Calculated properties

| Compound | Case | Functional | Remark | Result |
|---|---|---|---|---|
| bare tungsten(110) | reaction [C4H9S]* + WOCl4 → Cl* + [C4H9S]WOCl3 at a full inhibitor layer of butanethiol (bound by BuSH → C4H9S* + ½ H2; 6.1 per nm²), 10 Pa gas pressure, 1.48 nm² cell | transition-state theory on rev-vdW-DF2//r2SCAN+rVV10 | not checked against measurements; from a constrained structure, not a true saddle; the adsorbed precursor is ionized, so this holds only at about one per cell; the top may be a constrained point on the way into the layer; with estimated vibrations | log10 of the rate constant of the reaction from the adsorbed state in s⁻¹ (400 °C) -21.0 |
| amorphous SiO₂ surface bearing 4.1 OH groups per nm² | reaction Ru(tmm)(CO)3 → Ru(tmm)(CO)2* + CO (Ru(tmm)(CO)3 = tricarbonyl(trimethylenemethane)ruthenium) at a full inhibitor layer of octylphosphonic acid (bound by OctPO3H2 + OH* → PC8H18O3* + H2O; 4.1 per nm²), 10 Pa gas pressure, 1.45 nm² cell | transition-state theory on optB88-vdW//r2SCAN+rVV10 | not checked against measurements; from a constrained structure, not a true saddle; one patch of a glass that a learned potential made; the slab has a lower form; with estimated vibrations | log10 of the rate constant of the reaction from the adsorbed state in s⁻¹ (250 °C) -50.5 |
| amorphous HfO2 with 6.7 OH per nm² | reaction HfCl4 → HfCl3* + Cl* at a full inhibitor layer of methanethiol (bound by MeSH + OH* → CH3S* + H2O; 3.3 per nm²), 1.19 nm² cell, gas at 10 Pa | transition-state theory on rev-vdW-DF2//r2SCAN+rVV10 | not checked against measurements; from a constrained structure, not a true saddle; one patch of a glass that a learned potential made; the constraint may raise the top; with estimated vibrations | log10 of the rate constant of the reaction from the adsorbed state in s⁻¹ (250 °C) 2.6 |